a free-standing (111) slab of polar orthorhombic (Pca21) Hf0.5Zr0.5O2 with 5 cation layers (polar axis: c, ordering: alternate Hf/Zr planes, surface substitution: O → 2 F, count on each face: 1 per 45 Å² cell) was studied in LDA on r²SCAN+rVV10 geometries (remark: not checked against measurements; includes the effect of the field from its faces' net charge), where its excess energy per surface area (mean of both faces, relative to the crystal and free HF and H2O at 0 K) equals 0.715 J/m², its energy relative to the bulk monoclinic (P21/c) phase and free HF and H2O at 0 K equals 245.9 meV per cation and its energy change from the bare film (per O replaced by 2 F, taking up HF and giving off H2O, negative if favorable) equals -2.480 eV.
a free-standing (101) slab of polar orthorhombic (Pca21) HfO2 with 8 cation layers (polar axis [001], NH3-covered surfaces (1 NH3/36 Å² each)) was studied in r²SCAN+rVV10 (remark: not checked against measurements; includes the effect of the field from its faces' net charge; it may have no barrier to the lower form; only metastable), where its excess energy per surface area (mean of both faces, relative to the crystal and free NH3 at 0 K) equals 1.536 J/m², its energy relative to the bulk monoclinic (P21/c) phase and free NH3 at 0 K equals 480.9 meV per cation, its energy change from the bare film (per NH3 taken up, negative if favorable) equals -1.894 eV and its energy above the lowest structure found for this film equals 12 meV per cation.